First-principles data

Q: What does LDA give for an antiparallel bilayer of H-WTe2 on ZrS2 in AbC BaB stacking (stacking listed bottom to top, anions in uppercase, layers strained to a common in-plane lattice constant) (remark: not checked against measurements; rough, as the gap is nearly or fully closed)?
A: The energy relative to AbC AcA stacking is 51.86 meV per unit cell, the spacing of the atomic planes bounding the van der Waals gap is 3.174 Å, the electrostatic potential step Δφ across the slab (vacuum above minus below) is 499.0 mV, the interlayer shear phonon frequency with the layers treated as rigid is 9.1 cm-1 and the rigid-layer LBM frequency is 31.5 cm-1.